Computed values

Li$_2$CaGe (Fm-3m) / PBEsol / DOS near E$_F$ (about ±0.2 eV) 0.071 states/eV per atom
Ru$_2$PtNiAl$_4$ (P4/mmm), (110) surface, 4.3 Å film / vdW-DF3-opt1 (remark: doubtful) / DOS near E$_F$ (about ±0.2 eV) 0.786 states/eV per atom
Y$_4$Ag$_3$Zn (P4/mmm) / PBEsol / DOS near E$_F$ (about ±0.2 eV) 0.710 states/eV per atom
CoPtNi$_3$ (I4mm), (110) surface, 7.3 Å film / TM / DOS near E$_F$ (about ±0.2 eV) 1.260 states/eV per atom / spin polarization P close to the Fermi level -68.17 % / maximum spin magnetic moment on a single atom 1.977 Bohr magnetons
CaRhPtGa$_2$ (P4/nmm), (100) surface, 8.5 Å film / HSE06 / DOS near E$_F$ (about ±0.2 eV) 0.271 states/eV per atom
La$_6$GaSn$_2$ (P-62m), (10-10) surface, 7.1 Å film / r2SCAN / DOS near E$_F$ (about ±0.2 eV) 1.342 states/eV per atom
YScCr2O8 (I-4m2), (100) surface, 10.4 Å film / r2SCAN / DOS near E$_F$ (about ±0.2 eV) 0.260 states/eV per atom / spin polarization P close to the Fermi level 100 % / maximum spin magnetic moment on a single atom 1.415 Bohr magnetons
La$_2$AgF$_8$ (C2/m), (010) surface, 5.6 Å film / HISS / DOS near E$_F$ (about ±0.2 eV) 0.370 states/eV per atom
NiBiTe (P3m1), (11-20) surface, 16.0 Å film / PBEsol / DOS near E$_F$ (about ±0.2 eV) 0.489 states/eV per atom
SrMg$_5$In$_6$ (Cmmm), (010) surface, 7.1 Å film / LDA / DOS near E$_F$ (about ±0.2 eV) 0.541 states/eV per atom
YbGa2Al2 (I4/mmm), (100) surface, 4.1 Å film / TM (remark: doubtful: the cell isn't fully relaxed) / DOS near E$_F$ (about ±0.2 eV) 0.497 states/eV per atom
Mg$_3$Y$_3$Au$_2$Cu (P-62m), (10-10) surface, 19.6 Å film / SCAN+rVV10 / DOS near E$_F$ (about ±0.2 eV) 0.814 states/eV per atom
CoPdNi$_3$ (Cm) / HSE06 / DOS near E$_F$ (about ±0.2 eV) 0.289 states/eV per atom / spin polarization P close to the Fermi level -24.36 % / maximum spin magnetic moment on a single atom 2.181 Bohr magnetons
TaPt (P4/mmm), (101) surface, 18.4 Å film / HSE06 / DOS near E$_F$ (about ±0.2 eV) 0.550 states/eV per atom
Pd$_8$AgZn$_2$ (Immm), (001) surface, 11.9 Å film / r2SCAN / DOS near E$_F$ (about ±0.2 eV) 0.866 states/eV per atom
ScPdIn2 (Cmcm), (001) surface, 7.3 Å film / r2SCAN / DOS near E$_F$ (about ±0.2 eV) 0.604 states/eV per atom
YAu$_2$ (I4/mmm), (001) surface, 8.9 Å film / vdW-DF3-opt2 / DOS near E$_F$ (about ±0.2 eV) 0.801 states/eV per atom
TiPtAu (I4mm) / PBEsol / DOS near E$_F$ (about ±0.2 eV) 0.472 states/eV per atom / mean carrier speed at the Fermi energy 3.998 10⁵ m/s / Hill-averaged shear modulus G$_H$ 60.21 GPa / isotropic Young's modulus in the Voigt–Reuss–Hill (VRH) scheme 164.3 GPa / stiffness matrix element C11 238.2 GPa / stiffness matrix element C12 213.0 GPa
Rh (R-3m), (0001) surface, 19.6 Å film / WC / DOS near E$_F$ (about ±0.2 eV) 1.641 states/eV per atom
Sc$_2$SiTe (R-3m) / LDA / DOS near E$_F$ (about ±0.2 eV) 0.205 states/eV per atom / mean carrier speed at the Fermi energy 5.514 10⁵ m/s
La$_2$RhAs$_2$ (P6$_3$/mmc), (11-20) surface, 8.5 Å film / rev-vdW-DF2 / DOS near E$_F$ (about ±0.2 eV) 0.711 states/eV per atom
CoPdP (P4/nmm), (100) surface, 5.3 Å film / LDA / DOS near E$_F$ (about ±0.2 eV) 0.566 states/eV per atom
Hf2NiAsP (P63/mmc), (10-10) surface, 9.8 Å film / r2SCAN / DOS near E$_F$ (about ±0.2 eV) 0.412 states/eV per atom
ZrIr2Zn (Fm-3m) / r2SCAN / DOS near E$_F$ (about ±0.2 eV) 0.099 states/eV per atom